{"formula": "aluminum nitride", "sg": "P6₃mc", "case": "ordered alloy formed by replacing 1 out of every 8 Al atoms with Si, wurtzite phase, neutral Al₇SiN₈ cell with P3m1 symmetry", "xc": "RPBE", "mean lattice constant a (of the host's cell) [Å]": 3.137, "mean lattice constant c (of the host's cell) [Å]": 5.065}
{"formula": "tungsten", "sg": "Im3̄m", "case": "under uniaxial tension along [211], all other stress components relaxed", "xc": "PBEsol", "true tensile stress (at 15% tensile strain) [GPa]": 31.3, "true tensile stress (at 15.8% tensile strain) [GPa]": 31.5, "true tensile stress (at 17.5% tensile strain) [GPa]": 31.0, "true tensile stress (at 20% tensile strain) [GPa]": 24.6}
{"formula": "a-InGaZnO (In:Ga:Zn = 10:1:1)", "case": "O atom (bonded to 3 In; 3.98 Å from the defect) at an O vacancy holding one H (charge -1; as H on metal; the missing O was bonded to 3 In; nearest metals In at 2.1 Å, In at 2.2 Å, In at 2.3 Å, In at 2.6 Å and In at 3.6 Å)", "xc": "r2SCAN", "remark": "not checked against measurements; a learned potential made the glass; it may ionize in a larger cell; metals trap two of the electrons, and in HSE06 such forms are almost never as stable as charge +1; without the cell's charged background, about 0.2 eV higher per unit of positive charge; with the core hole its sign may differ", "initial-state O 1s binding-energy shift (relative to its element's mean in the defect-free film) [eV]": -0.66, "initial-state O 1s binding-energy shift (relative to the same atom without the defect) [eV]": -0.65}
{"formula": "3C-SiC:Sb (F-43m, 1.56% of Si sites, [Sb] = 7.6×10²⁰ cm⁻³)", "case": "regularly spaced neutral dopants, constrained to the pristine r2SCAN cell, no SO coupling", "xc": "HSE06 on r²SCAN geometries", "remark": "this method missed its lab check", "Fermi level above the valence band edge [eV]": 2.612, "optical effective mass of the electrons [m_e]": 0.334, "unscreened plasma energy [eV]": 1.77}
{"formula": "Ti-alloyed polar Pca2₁ Hf₀.₅Zr₀.₅O₂ with Ti on 12.5% of cation sites", "case": "ε_biax = 0%, (111) film, one Hf₁₄Zr₁₄Ti₄O₆₄ SQS, monodomain, axes: 1 long, 3 along P (P = 0 in fluorite)", "xc": "r²SCAN+rVV10", "remark": "not checked against measurements", "elastic constant C11 [GPa]": 295, "elastic constant C22 [GPa]": 378, "elastic constant C33 [GPa]": 368, "elastic constant C23 [GPa]": 110, "elastic constant C13 [GPa]": 65, "elastic constant C12 [GPa]": 103}
{"formula": "gas-phase reaction Si(CH3)3(OCH3) + Si(CH3)(OSiH3)3 → Si(CH3)4 + Si(OCH3)(OSiH3)3", "case": "second reactant: a molecular model of a methyl; surface modeled: a low-k organosilicate", "xc": "ωB97M-V//ωB97X-D3(BJ)", "remark": "not checked against measurements", "activation enthalpy at 298 K (from separated reactants, singlet path) [kJ/mol]": 220.5}
{"formula": "Cu(acac) adsorbed on Cu(111)", "case": "acac: acetylacetonate", "xc": "r²SCAN+rVV10//rev-vdW-DF2", "remark": "the same calculation in rev-vdW-DF2 missed its lab check", "formation energy (against Cu(s), CH4(g), H2O(g) and H2(g)) [eV]": 5.73}
{"formula": "aqueous-phase ligand exchange [Cu(H₂O)₆]²⁺ + NCS⁻ → [Cu(NCS)(H₂O)₅]⁺ + H₂O", "case": "ligand, in any protonation state: thiocyanate", "xc": "ωB97M-V/C-PCM//B3LYP-D4 with no outer waters", "remark": "the same calculation in ωB97M-V/SMD missed its lab check", "log10 of the binding constant at 25 °C": 8.6}
{"formula": "the gas-phase dissociative ionization e⁻ + MoF5(NH2) → MoF5⁺ + NH2 + 2 e⁻", "xc": "CCSD(T)//ωB97X-D3(BJ)", "remark": "not checked against measurements; some of this molecule's thresholds have a large triples correction", "thermochemical threshold energy at 0 K [eV]": 12.38}
{"formula": "reduced-density amorphous InGaZnO₄ (ρ = 5.24 g cm⁻³)", "case": "O atom (bonded to 2 In and 1 Zn; to 3 In and 1 Zn without the defect; 2.11 Å from the defect) at an O vacancy holding one H (charge +1; as H on metal; the missing O was bonded to 2 In and 2 Zn; nearest metals Zn at 1.7 Å, In at 2.3 Å, Zn at 2.4 Å, In at 2.8 Å and Zn at 4.3 Å)", "xc": "r2SCAN", "remark": "not checked against measurements; a learned potential made the glass; includes a lasting rearrangement of the glass; without the cell's charged background, about 0.2 eV higher per unit of positive charge; with the core hole its sign may differ", "initial-state O 1s binding-energy shift (relative to its element's mean in the defect-free film) [eV]": -0.07, "initial-state O 1s binding-energy shift (relative to the same atom without the defect) [eV]": -0.59}
{"formula": "GaAs", "sg": "F-43m", "case": "slip by 1/2[1-10] on (111), in the shuffle set, with 10×10²⁰ free electrons per cm³", "xc": "LDA on r²SCAN geometries", "remark": "not checked against measurements", "unstable stacking fault energy (also relaxed sideways) [mJ/m²]": 766}
{"formula": "free pair of neutral hydrogen and bromine atoms", "case": "lowest electronic state found, unrestricted calculation", "xc": "scalar-relativistic r²SCAN", "net number of unpaired spins (0.05 Å apart)": 0.00, "net number of unpaired spins (0.07 Å apart)": 0.00, "net number of unpaired spins (0.1 Å apart)": 0.00, "net number of unpaired spins (0.125 Å apart)": 0.00, "net number of unpaired spins (0.15 Å apart)": 0.00, "net number of unpaired spins (0.2 Å apart)": 0.00}
{"formula": "amorphous In-Zn oxide (In:Zn = 2:1)", "case": "In atom (bonded to 6 O at 2.08 to 2.56 Å), defect-free, quenched sample 1", "xc": "r²SCAN with semicore states", "remark": "such values missed their lab check, which had only other elements; a learned potential made the glass; the sign means little, as η is near 1", "quadrupole coupling C_Q of ¹¹⁵In [MHz]": 232}
{"formula": "reaction W((CH3)3CN)2(N(CH3)2)2* → W(CH3C(CH2)(CH3)N)((CH3)3CN)(N(CH3)2)2* + H* on Si-terminated tetragonal WSi2(112)", "xc": "harmonic transition-state theory on RPBE//rev-vdW-DF2", "log10 of the forward rate constant in s⁻¹ (200 °C)": -5.2, "log10 of the forward rate constant in s⁻¹ (300 °C)": -2.1, "log10 of the forward rate constant in s⁻¹ (400 °C)": 0.1, "log10 of the backward rate constant in s⁻¹ (300 °C, per site at unit coverages)": -3.4, "log10 of the reaction probability per collision from the gas (300 °C)": -25.8}
{"formula": "reaction Ir(CH2CHCHCH2)Cp(g) + 9 NH3(g) → Ir(s) + 9 HCN(g) + 29/2 H2(g)", "xc": "CCSD(T) with measured sublimation enthalpies", "reaction enthalpy at 298 K [eV]": 13.94}
{"formula": "Al,Ta-codoped polar orthorhombic Hf₀.₅Zr₀.₅O₂ (Pca2₁) with 12.5% Al and 12.5% Ta on the cation sites", "case": "unstressed, one Hf₁₂Zr₁₂Al₄Ta₄O₆₄ special quasi-random structure, single-domain, long axis labelled 1, positive 3 along the polarization relative to the fluorite parent phase", "xc": "r2SCAN", "remark": "not checked against measurements; the polar phase is strongly distorted; functionals disagree widely", "piezoelectric constant d33,f of a clamped film (along c) [pm/V]": -7.85}
{"formula": "wurtzite-type Al₀.₇₅Sc₀.₂₅N with magnesium substituted on 8.33% and hafnium on 8.33% of the cation sites", "case": "stress-free, Al₂₈Sc₁₂Hf₄Mg₄N₄₈ SQS supercell, one configuration", "xc": "r²SCAN+rVV10", "mean Born effective charge of Al (perpendicular to c) [e]": 2.64, "mean Born effective charge of Al (along c) [e]": 2.76, "mean Born effective charge of Hf (perpendicular to c) [e]": 3.55, "mean Born effective charge of Hf (along c) [e]": 4.11, "mean Born effective charge of Sc (perpendicular to c) [e]": 3.00, "mean Born effective charge of Sc (along c) [e]": 3.30}
{"formula": "amorphous Al2O3 with 7.2 OH per nm²", "case": "reaction OH* + benzotriazole → C6H4N3* + H2O, 1.11 nm² cell, gas at 10 Pa", "xc": "transition-state theory on r²SCAN+rVV10", "remark": "not checked against measurements; one patch of a glass that a learned potential made; other bonds change too; the slab has a lower form", "Arrhenius activation energy of desorption of the gaseous product (250 °C) [eV]": 0.75, "log10 of the prefactor of desorption of the gaseous product in s⁻¹ (250 °C)": 17.3, "log10 of the rate constant of desorption of the gaseous product in s⁻¹ (250 °C)": 10.0}
{"formula": "gas-phase formation of MoF₅I and AlFI₂ from MoF₆ and AlI₃ via ligand exchange", "xc": "PBE0-D3(BJ)//ωB97X-D3(BJ) (ωB97X-V for some structures)", "remark": "not checked against measurements", "transition-state enthalpy at 298 K (relative to the separated reactants, singlet path, step 1 of 2) [kJ/mol]": -15.3}
{"formula": "otherwise hydrogen-covered Al₀.₂₅Ga₀.₇₅N(0001) surface", "case": "reaction NH2* + H* → NH3(g) (recombinative desorption) at two neighbouring top atoms (Ga-NH2 and Ga-H), H coverage of 3/4 monolayer, surface supercell of 1.04 nm²", "xc": "rev-vdW-DF2//r²SCAN+rVV10", "remark": "r2SCAN+rVV10 missed its lab check on barriers; one random arrangement of the alloy; the surface rearranged as it relaxed", "activation barrier [eV]": 1.42, "reverse barrier (from the adsorbed products) [eV]": 0.53, "overall barrier (largest rise from any state to a later one, desorption included) [eV]": 2.69}
{"formula": "ditungsten nitride", "sg": "I4₁/amd", "case": "random substitution of tungsten by aluminum, W-site fraction 18%, overall site fraction 12.0/100", "xc": "r²SCAN on PBEsol geometries", "density of states at the Fermi level [states/(eV atom)]": 0.38}
{"formula": "surface reaction cyclo[CCHCHCHCH]* → CHCHCHCHC* over the Al/Ir-terminated (110) plane of IrAl", "xc": "optB88-vdW//rev-vdW-DF2", "remark": "not checked against measurements", "reaction energy (each species adsorbed separately) [eV]": 0.30}
{"formula": "HF-mediated Y–O bond scission in the Y₂O₃ model cluster Y(OH)₂(H₂O)-OY(OH)₂(H₂O) in water", "case": "with 3 extra explicit water molecules and 1 M etchant, route where the new group first attaches to the metal", "xc": "PBE0-D3(BJ)/SMD//B3LYP-D4", "remark": "this method missed its lab check; the metal has fewer neighbors than in many solids, so may react far more easily than its film; the metal may hold too few waters; ωB97M-V's barriers on metals are below measured ones; forms with a further bridge, which can be much lower, were left out", "Gibbs energy barrier at 25 °C (largest rise from the reactants or any minimum reached first) [kJ/mol]": 27.8, "log10 of the Eyring rate per bond in s⁻¹ (25 °C, 1 mol/L of etchant)": 7.9}
{"formula": "gaseous WF", "case": "name: tungsten monofluoride", "xc": "PBE0-D3(BJ)//ωB97X-D3(BJ)", "electronic energy of the quartet relative to the sextet [eV]": 0.68}